First-principles data

Ti2Mo5 in R-3m by GGA-PBEsol → density of states within about 0.4 eV of the Fermi level 0.776 states/eV per atom